Simulation summary

| crystal | system | theory | remark | result |
|---|---|---|---|---|
| near-interface H_i at the GaN(0001)/pseudomorphic Al0.25Ga0.75N interface | 5.3 Å from interface 1 on the GaN side, Ga-polar GaN(0001)/Al0.25Ga0.75N, bound to 1 N in the +1 charge state and 3 Ga in the -1 state | hybrid DFT (HSE06) | one site in one model; one charge is only metastable; this method missed its lab check | thermodynamic charge transition level ε(+1/0) referenced to the GaN valence band maximum 3.72 eV; (+1/0) charge transition level below the CBM of GaN -0.51 eV; thermodynamic charge transition level ε(+1/0) referenced to the Al0.25Ga0.75N valence band maximum 3.99 eV; (+1/0) charge transition level below the CBM of Al0.25Ga0.75N -0.27 eV |
| nitrogen vacancy (V_N) in the vicinity of the Al2O3/GaN(0001) interface | 0.9 Å into GaN from interface 2, N-polarity (000-1) face of GaN touching Al2O3, 1 bonds to Al and 3 to Ga | hybrid DFT (HSE06) | one site in one model; a metastable level; not converged with the cell's size; this method missed its lab check | thermodynamic charge transition level ε(+3/+2) referenced to the GaN valence band maximum 0.83 eV; (+3/+2) charge transition level below the CBM of GaN 2.38 eV; E_t − E_v (+3/+2), a-Al2O3 2.28 eV; thermodynamic transition level (+3/+2), energy below the conduction band minimum of amorphous Al2O3 3.16 eV |
| interstitial hydrogen near the interfaces of Si3N4 with the two polar faces of GaN | in amorphous Si3N4, 1.8 Å from interface 2 with N-face GaN(000-1), bonded to 1 N in charge state +1 and to 1 Si in charge state -1 | HISS | one site in one model; a metastable level in HSE06; the H stays a proton, with its electrons on the stack's own atoms; its depth differs with its charge; the same calculation in HSE06 missed its lab check | thermodynamic charge transition level ε(0/-1) referenced to the GaN valence band maximum 3.52 eV |
| near-interface Ga dangling bond backed by three N, SiO2 on GaN(1-100) | distance from interface 1 into the GaN: 0.6 Å | TASK | one site in one model; one charge is only metastable; the same calculation in HSE06 failed its lab check on Si and SiC | thermodynamic charge transition level ε(0/-1) referenced to the GaN valence band maximum 3.61 eV |